r²SCAN on r²SCAN+rVV10 geometries gives a surface Hf atom (bonded to 6 O; 0.9 Å below the adsorbate-free surface's top heavy atom) beside reacted SiHMe3 (split into C3H9Si (on Hf and O) and H (on Hf)) on clean (001)-oriented monoclinic HfO2 surface (surface coverage 0.95 nm⁻²) (remark: the surface is metastable, as it has a lower form; other products may be lower) a Bader atomic charge q(Hf) in the electronic ground state of 2.63 e and a Bader charge on Hf in the core-hole state, including the charge of the hole of 2.77 e.